Simulation summary

At the r²SCAN level, the (121) facet of ordered Cd0.8Zn0.2Te (I-4) shows a surface energy γ of 0.39 J m⁻².

According to r²SCAN, the (011) surface of In3AsS2 (Immm) has a surface energy γ of 0.31 J m⁻².

According to r²SCAN+rVV10, the (102) surface of CaSb2O6 (P42/mnm) has a surface energy γ of 1.30 J m⁻².

According to r²SCAN, the (11-20) facet of Zn2ScSbO6 (R3) has a surface energy γ of 1.52 J m⁻².